non-spin-polarized r2SCAN+rVV10//rev-vdW-DF2 in VASP run on cleavage of adsorbed CH3CH(CH3)CH(CH3)CH3 into adsorbed CH3CH(CH3)C(CH3)CH3 and H on RuAl(110) (remark: the same calculation in rev-vdW-DF2 missed its lab check; these minima needn't be the lowest) finished: forward activation energy from the local minimum immediately preceding the transition state = 0.963 eV, reverse barrier from the local minimum just after the transition state = 0.556 eV
non-spin-polarized r2SCAN+rVV10//rev-vdW-DF2 in VASP run on the reaction AlHF* → AlF* + H* on Pt(111) (remark: the same calculation in rev-vdW-DF2 missed its lab check; these minima needn't be the lowest) finished: forward activation energy from the local minimum immediately preceding the transition state = 0.076 eV, reverse barrier from the local minimum just after the transition state = 1.586 eV